Simulation summary

compound & space group & case & functional & remark & result & measured \\
\hline
Ga3N2P(100) slab & Imm2 & 6.8 Å film & DFT-PBEsol & - & EA 3.94 eV & - \\
PuAs (plutonium arsenide) & Fm-3m & - & DFT-PBEsol & - & electronic DOS in a window of about ±0.4 eV centered on the Fermi energy 3.080 states/eV per atom; spin polarization near the Fermi level 96.90 %; max. atomic spin moment m_s 4.656 μ_B & ordered moment = 0.58 μB (for Pu) \\
Mg9Si5 & P6_3/m & Mo_Mg (11-fold site), 1 in 18 & HSE03 & - & electronic DOS in a window of about ±0.4 eV centered on the Fermi energy 0.210 states/eV per atom & - \\
SrAgAl2Si(010) slab & Imm2 & 8.8 Å film & vdW-DF-C09 & doubtful: it includes the strain energy of another functional's geometry & γ_surf 1.19 J m-2 & - \\